{"compound": "IF₄⁺ + F + 2e⁻ channel in electron ionization of gaseous IF₅", "method": "B2GP-PLYP-D3(BJ)//ωB97X-D3(BJ)", "remark": "not checked against measurements", "thermochemical threshold energy at 0 K [eV]": 13.41}
{"compound": "SiFCl₂⁺ + H + 2e⁻ channel in electron ionization of gaseous SiHFCl₂", "method": "r²SCAN-D4//ωB97X-D3(BJ)", "remark": "not checked against measurements", "thermochemical threshold energy at 0 K [eV]": 12.07}
{"compound": "gas-phase dissociative ionization e⁻ + HfCl3(acac) → HfCl2(acac) + Cl⁺ + 2 e⁻", "system": "acac: acetylacetonato", "method": "r²SCAN-D4//ωB97X-D3(BJ)", "remark": "not checked against measurements", "thermochemical threshold energy at 0 K [eV]": 17.24}
{"compound": "H atom elimination from GeHI upon gas-phase electron capture to leave the GeI⁻ anion", "method": "B2GP-PLYP-D3(BJ)//ωB97X-D3(BJ)", "remark": "not checked against measurements", "thermochemical threshold energy at 0 K [eV]": 1.22}
{"compound": "O atom elimination from Ge(O)H₂ upon gas-phase electron capture to leave the GeH₂⁻ anion", "method": "r²SCAN-D4//ωB97X-D3(BJ)", "remark": "not checked against measurements", "thermochemical threshold energy at 0 K [eV]": 3.41}
{"compound": "gas-phase dissociative ionization e⁻ + Te(tBu)2 → Te(tBu) + tBu⁺ + 2 e⁻", "method": "CCSD(T)//ωB97X-D3(BJ)", "remark": "not checked against measurements", "thermochemical threshold energy at 0 K [eV]": 8.80}
{"compound": "the gas-phase dissociative electron attachment e⁻ + InMe(PH3) → In(PH3)⁻ + CH3", "method": "PBE0-D3(BJ)//ωB97X-D3(BJ)", "remark": "not checked against measurements", "thermochemical threshold energy at 0 K [eV]": 1.72}
{"compound": "SiHFBr + F⁺ + 2e⁻ channel in the electron ionization of gas-phase SiHF₂Br", "method": "B2GP-PLYP-D3(BJ)//ωB97X-D3(BJ)", "remark": "not checked against measurements", "thermochemical threshold energy at 0 K [eV]": 24.06}